{"formula": "initially clean anatase TiO2(001) after adsorption of 5.5 HF/nm²", "case": "1.28 nm² slab cell", "xc": "r2SCAN+rVV10", "remark": "a rebuilt layer, which a real surface needn't reach; from a provisional projection; the starting surface has a lower form", "mean ICOHP of the intact Ti–O back bonds before modification, for surface Ti bonded to 1 F of the added atoms [eV]": -4.56, "average Ti-O back-bond ICOHP after surface modification (unbroken bonds, surface Ti with 1 added F) [eV]": -4.55}
{"formula": "bixbyite-structure Y2O3(111) slab, originally clean, partially S-exchanged (4.6 O per nm² replaced)", "case": "1.94 nm² slab cell", "xc": "r2SCAN+rVV10", "remark": "a rebuilt layer, which a real surface needn't reach; from a provisional projection", "mean ICOHP of the intact Y–O back bonds before modification, for surface Y bonded to 1 S of the added atoms [eV]": -3.69, "average Y-O back-bond ICOHP after surface modification (unbroken bonds, surface Y with 1 added S) [eV]": -3.98}
{"formula": "initially bare MgO(100) after substitution of 5.7 O/nm² by S", "case": "1.41 nm² slab cell", "xc": "r2SCAN+rVV10", "remark": "a rebuilt layer, which a real surface needn't reach; from a provisional projection", "mean ICOHP of the intact Mg–O back bonds before modification, for surface Mg bonded to 1 S of the added atoms [eV]": -1.37, "average Mg-O back-bond ICOHP after surface modification (unbroken bonds, surface Mg with 1 added S) [eV]": -1.37}